CaCo2Si2N in I4/mmm, no. 139 was studied in r²SCAN, where its quadrupole coupling size (Co) equals 9.36 MHz, its highest NQR line (Co) equals 2.01 MHz, its field gradient Vzz (Si) equals -0.79 ×10²¹ V/m², its field gradient's asymmetry (Si) equals 0.00, its field gradient Vzz (N) equals 0.64 ×10²¹ V/m² and its field gradient's asymmetry (N) equals 0.00. Within r²SCAN, LiCa3Sb2H in Pnma, no. 62 is found to have a quadrupole coupling size (H) of 0.0031 MHz and a highest NQR line (H) of 0.003 MHz. La2ScCu2 in P4/mbm, no. 127 was studied in r²SCAN, where its quadrupole coupling size (Sc) equals 0.997 MHz, its highest NQR line (Sc) equals 0.214 MHz, its field gradient Vzz (Cu) equals 6.70 ×10²¹ V/m², its field gradient's asymmetry (Cu) equals 0.40, its quadrupole coupling size (Cu) equals 35.6 MHz and its highest NQR line (Cu) equals 18.3 MHz. Chevrel MgMo6S8 was studied in r²SCAN, where its quadrupole coupling size (Mo) equals 1.60 MHz and its highest NQR line (Mo) equals 0.477 MHz.